Calculated properties

Q: What does DFT-r2SCAN give for a Ga atom (neighbours O at 1.87, 1.87 and 1.95 Å; H at 1.57 Å; nearest metal Ga at 3.01 Å; 1.57 Å from the defect) at an O vacancy holding two H (charge +2; as one H on metal and a hydroxyl; the missing O was bonded to 2 Ga and 1 Zn; nearest metals Ga at 1.8 Å, Ga at 2.1 Å, Zn at 2.5 Å, Ga at 2.9 Å and Ga at 3.1 Å) in a-Ga-Zn-O (cation ratio Ga:Zn = 5:1) (remark: such values missed their lab check; a learned potential made the glass)?
A: The ⁷¹Ga quadrupolar coupling constant C_Q is -21.3 MHz and the quadrupolar asymmetry parameter η<sub>Q</sub> is 0.70.

Q: What does DFT-r2SCAN give for a Ga atom (bonded to 4 O; 3.50 Å from the defect) at interstitial H (charge -1; as H on metal; nearest metals Ga at 1.6 Å, Ga at 2.7 Å, Ga at 2.9 Å, Zn at 3.2 Å and Zn at 3.4 Å) in amorphous mixed oxide of indium, gallium and zinc in the atomic proportions 1:2:1 (remark: such values missed their lab check; a learned potential made the glass; usually not the lowest form at this charge)?
A: The ⁷¹Ga quadrupolar coupling constant C_Q is 14.9 MHz and the quadrupolar asymmetry parameter η<sub>Q</sub> is 0.53.

Q: What does HSE06 on r²SCAN geometries give for a Ga atom (bonded to 4 O; 3.04 Å from the defect) at interstitial H (charge -1; as H on metal; nearest metals Ga at 1.5 Å, Ga at 2.5 Å, Ga at 2.8 Å, Ga at 3.0 Å and Ga at 3.2 Å) in glassy Ga<sub>2</sub>O<sub>3</sub> (remark: such values missed their lab check; a learned potential made the glass; usually not the lowest form at this charge; includes a lasting rearrangement of the glass)?
A: The ⁷¹Ga quadrupolar coupling constant C_Q is -7.4 MHz.

Task: estimate the HSE06 on r²SCAN geometries result for a Ga atom (bonded to 5 O; 2.64 Å from the defect) at interstitial H (charge -1; as a hydroxyl; nearest metals Zn at 2.4 Å, Ga at 2.6 Å, In at 2.7 Å, In at 2.8 Å and Ga at 3.0 Å) in amorphous In-Ga-Zn oxide (In:Ga:Zn = 2:3:1) (remark: such values missed their lab check; a learned potential made the glass; it may ionize in a larger cell; metals trap two of the electrons, and in HSE06 such forms are almost never as stable as charge +1; the sign means little, as η is near 1).
Answer: ⁷¹Ga quadrupolar coupling constant C_Q -11.3 MHz

Task: estimate the HSE06 on r²SCAN geometries result for a Ga atom (bonded to 5 O; 2.64 Å from the defect) at an O vacancy (charge +2; the missing O was bonded to 2 In and 1 Ga; nearest metals In at 1.9 Å, In at 2.3 Å, Ga at 2.6 Å, Ga at 3.1 Å and In at 3.2 Å) in amorphous In-Ga oxide (In:Ga = 1:1) (remark: such values missed their lab check; a learned potential made the glass).
Answer: ⁷¹Ga quadrupolar coupling constant C_Q -35.6 MHz

Q: What does LAK on r²SCAN geometries give for a Ga atom (bonded to 5 O; 3.21 Å from the defect) at an O vacancy holding two H (charge +2; as one H on metal and a hydroxyl; the missing O was bonded to 2 In, 1 Ga and 1 Zn; nearest metals Zn at 1.8 Å, Ga at 1.9 Å, In at 2.8 Å, In at 2.8 Å and In at 3.2 Å) in amorphous mixed oxide of indium, gallium and zinc in the atomic proportions 3:2:1 (remark: such values missed their lab check; a learned potential made the glass)?
A: The ⁷¹Ga quadrupolar coupling constant C_Q is -29.4 MHz.

Q: What does DFT-r2SCAN give for a Ga atom (bonded to 4 O; 2.90 Å from the defect) at an O vacancy (charge +2; the missing O was bonded to 1 Ga and 2 Zn; nearest metals Zn at 2.3 Å, Zn at 2.6 Å, Ga at 2.9 Å, Zn at 3.1 Å and Zn at 3.1 Å) in a-Ga-Zn-O (cation ratio Ga:Zn = 1:2) (remark: such values missed their lab check; a learned potential made the glass)?
A: The ⁷¹Ga quadrupolar coupling constant C_Q is 26.9 MHz and the quadrupolar asymmetry parameter η<sub>Q</sub> is 0.34.

Task: estimate the LAK on r²SCAN geometries result for a Ga atom (bonded to 4 O; 3.13 Å from the defect) at an O vacancy (charge +2; the missing O was bonded to 2 In and 1 Ga; nearest metals In at 1.6 Å, Ga at 2.6 Å, In at 2.6 Å, Ga at 3.1 Å and Ga at 3.6 Å) in a-In-Ga-O (cation ratio In:Ga = 1:2) (remark: such values missed their lab check; a learned potential made the glass; includes a lasting rearrangement of the glass).
Answer: ⁷¹Ga quadrupolar coupling constant C_Q 25.0 MHz